Simulation summary

Compound	Symmetry	Case	Functional	Remark	Result
YScAgCu	F-43m	-	r²SCAN	-	average DOS within approximately ±0.2 eV of the Fermi level 0.645 states/eV per atom
FeCuSb	-	thin film exposing the (100) face, about 8 Å thick	PBEsol	-	average DOS within approximately ±0.2 eV of the Fermi level 0.661 states/eV per atom; DOS spin polarization near E$_{F}$ -21.83 %; largest atomic spin magnetic moment 2.466 Bohr magnetons
MnFe3PtNi3	P4mm	-	WC	-	average DOS within approximately ±0.2 eV of the Fermi level 0.769 states/eV per atom; DOS spin polarization near E$_{F}$ -54.01 %; largest atomic spin magnetic moment 3.453 Bohr magnetons
tetragonal AlAu$_{2}$La$_{2}$	No. 127	-	optB88-vdW	-	average DOS within approximately ±0.2 eV of the Fermi level 0.735 states/eV per atom
Pt$_{2}$CoO$_{6}$	-	thin film exposing the (10$\bar{1}$0) face, about 13 Å thick (on the ordered crystal's own axes), with S for the outermost O	HSE06	-	average DOS within approximately ±0.2 eV of the Fermi level 0.207 states/eV per atom; DOS spin polarization near E$_{F}$ -99.95 %; largest atomic spin magnetic moment 3.105 Bohr magnetons
tetragonal NbTi$_{2}$Mg (110) surface	No. 123	11.7 Å film	PBEsol	-	average DOS within approximately ±0.2 eV of the Fermi level 1.330 states/eV per atom
tetragonal SnCd$_{4}$Se$_{5}$ (100) surface	No. 139	6.0 Å film	HSE06	doubtful	average DOS within approximately ±0.2 eV of the Fermi level 0.217 states/eV per atom
ThSe	-	(110) film, about 10 Å thick	PBEsol	-	average DOS within approximately ±0.2 eV of the Fermi level 1.287 states/eV per atom